Computed values

crystal  symmetry  theory  result
Mg3Al  I4/mmm  r²SCAN  Mg–Al nearest-neighbor distance 3.08 angstrom; nearest-neighbour spacing d(Mg–Mg) 3.08 angstrom
BaFeAl3  Pm-3m  r²SCAN  Fe–Al nearest-neighbor distance 2.36 angstrom; Ba–Al nearest-neighbor distance 3.34 angstrom
Sc5Hf3As8  R-3m  r²SCAN  Hf–As nearest-neighbor distance 2.71 angstrom; Sc–As nearest-neighbor distance 2.72 angstrom
Ba2CuF6  C2/m  r2SCAN+U  Cu–F nearest-neighbor distance 1.92 angstrom; Ba–F nearest-neighbor distance 2.71 angstrom
LaSc5In3  P-62m  r²SCAN  Sc–In nearest-neighbor distance 2.85 angstrom; nearest-neighbour spacing d(La–La) 2.90 angstrom; nearest-neighbour spacing d(Sc–Sc) 3.14 angstrom
Pd6AuIn2  C2/m  r²SCAN  Pd–In nearest-neighbor distance 2.69 angstrom; Pd–Au nearest-neighbor distance 2.76 angstrom
MgAg3Ga7  P3m1  r²SCAN  Ag–Ga nearest-neighbor distance 2.71 angstrom; nearest-neighbour spacing d(Ga–Ga) 2.74 angstrom; Mg–Ag nearest-neighbor distance 2.84 angstrom
AcFeCoB2  I-4m2  r²SCAN  Co–B nearest-neighbor distance 1.99 angstrom; Fe–B nearest-neighbor distance 1.99 angstrom; Ac–Fe nearest-neighbor distance 3.21 angstrom